First-principles data

rev-vdW-DF2 gives monoclinic BaOCl (C2/m, monoclinic) a lowest optical phonon frequency at Γ (imaginary shown as negative) of 70.70 1/cm.
SevenNet-l3i5 (machine-learned potential) predicts that rhombohedral Pt-Cu compound Pt₂Cu₃ (R3̄m, rhombohedral) (biaxially strained by +1.2% in the (0001) plane) (remark: without LO-TO splitting) has a highest phonon wavenumber at q = 0 (without LO–TO splitting) of 253 1/cm.
DFT-PBEsol gives cubic lanthanum aluminum oxide (La₃AlO) (Pm3̄m, cubic) an electronic density of states near the Fermi level (within about 0.4 eV) of 0.683 states/eV per atom, a Voigt–Reuss–Hill shear modulus of 40.56 GPa, a Young's modulus (Voigt–Reuss–Hill average) of 102.8 GPa, a C11 of 138.9 GPa, a C12 of 41.27 GPa and a C44 of 35.84 GPa.
DFT-PBEsol gives tetragonal cadmium scandium oxide (CdSc₂O₄) (P4̄2m, tetragonal) (cell parameters taken from CdGa₂O₄) a theoretical minimum direct energy gap of 2.923 eV.
DFT (LDA) predicts that CsTlZrBr6 (R3) has a formation enthalpy of -1.7 eV atom⁻¹.
DFT-HSE06 gives Ca6Si2O (Fm-3m) a crystallographic density Dx of 2.374 g/cm^3, a mean nearest-neighbour (NN) spacing of 2.582 Å, a lattice constant a of 9.563 Å and a mean Si-site bond distance (CN = 12) of 3.381 Å.
r2SCAN+rVV10 predicts that triclinic MoOBr₂Cl₂ (P1, triclinic) has a volume per atom of 24 Å³ per atom.
DFT-PBEsol gives Rh4SbAs3Se4 (R3) (remark: doubtful) a relative permittivity εr (electronic contribution, averaged over directions) of 21.88 and a direction-averaged n(0) of 4.678.
BEEF-vdW gives Pd4Se3S5 (P3m1) a volume per atom of 20 Å³ per atom.
DFT-PBEsol gives orthorhombic Al-Rh-Ni-Zn compound AlRhNiZn (Imm2, orthorhombic) an electronic density of states near the Fermi level (within about 0.4 eV) of 0.415 states/eV per atom and an ω_max(Γ) of the simulation cell of 321.0 1/cm.
DFT-HSE06 predicts that ScRhAu2 (P4/mmm) (-3% uniaxial strain along [110]) has a theoretical band gap of 0.0 eV.
PET-OMat-S (machine-learned potential) predicts that tetragonal Sc-Hf-Cu compound Sc₃HfCu₂ (P4/mmm, tetragonal) has a formation enthalpy of -0.2 eV atom⁻¹.